| Crystal | Case | Functional | Remark | Zero-point correction to the activation energy of permeation (from triplet O2 gas) [eV] | Zero-point correction to the activation energy of diffusion [eV] |
|---|---|---|---|---|---|
| single O atom inserted into amorphous W<sub>2</sub>N | mean over cells | r²SCAN | not checked against measurements; a cell of the glass isn't fully settled; one hop may have a higher saddle; a learned potential made the glass | 0.02 | -0.02 |